DFT results

Within DFT (r2SCAN), rhombohedral Zr5CAs4 (R-3m, #166) (at 6 GPa) is found to have an electronic DOS in a window of about ±0.2 eV centered on the Fermi energy of 0.392 states/eV per atom. A two-dimensional structure of nickel(II) oxide was studied in DFT-PBE, where its total magnetic moment per atom equals 0.6 Bohr magnetons per atom.